Al3CuZr3Ge2 in P-62m, #189 by DFT-r2SCAN → density of states within about 0.4 eV of the Fermi level 0.331 states/eV per atom
AgZrHfMg in P4mm, #99, (110)-oriented surface, 11.1 Å film by DFT-HSE06 → work function 3.74 eV
PtRhMo2 in Pmm2, #25, neutral platinum on the rhodium site, 32-atom cell, from the pure elements by PET-OMAD-S (machine-learned potential) → defect formation energy -0.33 eV
Ti2Hf5C7 in P-1, #2 by MS-PBEl → density of states within about 0.4 eV of the Fermi level 0.143 states/eV per atom
Rh2ScSi in I4/mmm, #139 by r²SCAN+SOC → density of states within about 0.2 eV of the Fermi level 0.277 states/eV per atom, mean Fermi velocity 6.592 10⁵ m/s
RuMoTa4C2N4 in Cm, #8 by DFT-PBEsol → density of states within about 0.4 eV of the Fermi level 0.433 states/eV per atom, energy of mixing from Ta2MoCN2 and Ta2RuCN2 in the Pm structure 19.93 meV/atom
AgPtLa2Mg4 in Amm2, #38, (010)-oriented surface, 4.4 Å film by DFT-PBEsol → density of states within about 0.2 eV of the Fermi level 0.794 states/eV per atom
CoFeCaC2 in I-4m2, #119, (100)-oriented surface, 5.1 Å film by DFT-HSE06 (remark: doubtful: it includes the strain energy of another functional's geometry) → surface energy 2.05 J/m²
Cu4AgCa2As3 in C222, #21, silicon incorporated on the arsenic sublattice (4-fold site), 1 in 9 by DFT-HSE06 → substitution energy 0.74 eV
Th5Pb3 in P63/mcm, Ga substituting for Pb, 1 in 12 by DFT-HSE06 → substitution energy 0.14 eV
NP-SnPdLa, (001)-oriented surface, 15.8 Å film by DFT-HSE06 → theoretical band gap 0.00 eV
Mg4STe3 in Pmn21, Sb substituting for S, 1 in 4 by DFT-PBEsol → net spin moment of the cell 1 μB, largest spin moment on one atom 0.312 μB
ordered BaIn3.5Al0.5 in C222, #21, lead incorporated on the indium sublattice (site 1 of 5), 1 in 21 by BLYP (remark: doubtful: it includes the strain energy of another functional's geometry) → substitution energy 0.14 eV
PbCaBa in Pnma, #62, (001)-oriented surface, 9.6 Å film by DFT-HSE06 → theoretical smallest direct gap 0.368 eV
Ge8S3Se3Te2 in Cm, #8, 2D form, 2 layers by MS1 (remark: doubtful) → ionization potential 4.45 eV
InCoSc2 in P4/mmm, #123, (110)-oriented surface, 8.9 Å film by DFT-r2SCAN → mean distance to the nearest neighbour 2.771 Å, distance between the film's outermost nuclei 7.089 Å, shortest distance between two atoms 2.561 Å
ZnCaSrN2 in I4mm, #107 by DFT-HSE06 (remark: doubtful) → hole mass (harmonic mean over directions) 0.771 m_e
In4N2PAs in P3m1, #156, neutral indium vacancy (next to 4 N), 32-atom cell by DFT-PBEsol → density of states within about 0.4 eV of the Fermi level 0.293 states/eV per atom
YSc3Al2N6 in Cm by DFT-HSE06 → volume 10.9 Å³ per atom
Cu2LaF6 in C2/m, #12, (110)-oriented surface, 7.4 Å film by r²SCAN+D4 → ionization potential 5.07 eV
Ni3PdPtFe5 in Amm2, #38, (010)-oriented surface, 3.6 Å film by SOGGA (remark: doubtful) → spin polarisation near the Fermi level -56.51 %
PdNaKSe2 in Cmc21, #36, (110)-oriented surface, 3.6 Å film by WC → electron affinity 2.38 eV
VSn3SSe7 in Cm, sheet, 2 layers by BEEF-vdW (remark: doubtful) → work function 5.87 eV
AlScYMg in F-43m, #216, neutral aluminum on the yttrium site, 32-atom cell, from the pure elements by SCAN (remark: doubtful: it includes the strain energy of another functional's geometry) → defect formation energy 1.05 eV